Calculations on Y3ZnHgIn (space group I4/mmm) with LDA (remark: doubtful: it includes the strain energy of another functional's geometry) yield a ΔH_mix relative to Y3Zn2In (P4/mmm) and Y3Hg2In (P4/mmm) of 9.738 meV/atom.